DFT results

According to HSE06+D3, HfZrSe₄I₄ (space group P1) has a mixing energy relative to ZrSe₂I₂ and HfSe₂I₂ in the P-1 structure of 0.355 meV per atom.